{"formula": "ordered Al0.75In0.25N", "sg": "No. 215", "xc": "HSE06", "remark": "doubtful: it includes the strain energy of another functional's geometry", "formation energy referenced to the F-43m phases of AlN and InN [meV per atom]": 59.13}